## amorphous boron germanium zirconium silicon oxide (B0.32Ge0.23Zr0.23Si0.22O1.84)
r²SCAN+rVV10 results
remark: a learned potential made the glass
electronic dielectric constant: 2.83
static dielectric constant: 7.38

## amorphous SiYON (23.5 at.% Si, 15.1 at.% Y, 44.8 at.% O and 16.6 at.% N)
r²SCAN+rVV10 results
remark: a learned potential made the glass
electronic dielectric constant: 3.40
static dielectric constant: 10.8

## amorphous SiAlMgCaON (25.7 at.% Si, 6.3 at.% Al, 5.5 at.% Mg, 4.6 at.% Ca, 31.8 at.% O and 26.1 at.% N)
r²SCAN+rVV10 results
remark: a learned potential made the glass
electronic dielectric constant: 3.18
static dielectric constant: 8.69

## amorphous Ge19Se72S9
r²SCAN+rVV10 results
remark: a learned potential made the glass
electronic dielectric constant: 6.21
static dielectric constant: 7.69

## amorphous Al67Hf33 oxide
r²SCAN+rVV10 results
remark: a learned potential made the glass
electronic dielectric constant: 3.33
static dielectric constant: 12.4

## amorphous Se-Si-As (25 at.% Si and 5 at.% As, balance Se)
r²SCAN+rVV10 results
remark: a learned potential made the glass
electronic dielectric constant: 4.95
static dielectric constant: 6.30

## amorphous SiAlZrBON (22.8 at.% Si, 10.4 at.% Al, 4.4 at.% Zr, 2.4 at.% B, 33 at.% O and 27 at.% N)
r²SCAN+rVV10 results
remark: a learned potential made the glass
electronic dielectric constant: 3.43
static dielectric constant: 8.64

## amorphous Si-Li-O (cation ratio Si:Li = 79:21)
r²SCAN+rVV10 results
remark: a learned potential made the glass
electronic dielectric constant: 2.24
static dielectric constant: 4.93

## amorphous Zr-La-O (cation ratio Zr:La = 92:8)
r²SCAN+rVV10 results
remark: a learned potential made the glass
electronic dielectric constant: 4.73
static dielectric constant: 24.7

## amorphous indium aluminum zinc tin oxide (In0.53Al0.21Zn0.16Sn0.1O1.47)
r²SCAN+rVV10 results
remark: a learned potential made the glass
electronic dielectric constant: 4.08
static dielectric constant: 14.7

## amorphous indium silicon gallium tin oxide (In0.41Si0.24Ga0.22Sn0.13O1.685)
r²SCAN+rVV10 results
remark: a learned potential made the glass
electronic dielectric constant: 3.58
static dielectric constant: 12.0

## amorphous Zr50Bi30Ti20 oxide
r²SCAN+rVV10 results
remark: a learned potential made the glass
electronic dielectric constant: 4.85
static dielectric constant: 26.3

## amorphous Se-Ga-Sb (28 at.% Ga and 12 at.% Sb, balance Se)
r²SCAN+rVV10 results
remark: a learned potential made the glass
electronic dielectric constant: 7.81
static dielectric constant: 15.9

## amorphous Si34Ga20Te30Se16
r²SCAN+rVV10 results
remark: a learned potential made the glass
electronic dielectric constant: 10.1
static dielectric constant: 13.4

## amorphous SiCaON (32.3 at.% Si, 8.1 at.% Ca, 33.4 at.% O and 26.2 at.% N)
r²SCAN+rVV10 results
remark: a learned potential made the glass
electronic dielectric constant: 3.12
static dielectric constant: 7.75

## amorphous titanium lanthanum oxide (Ti0.61La0.39O1.805)
r²SCAN+rVV10 results
remark: a learned potential made the glass
electronic dielectric constant: 4.78
static dielectric constant: 28.7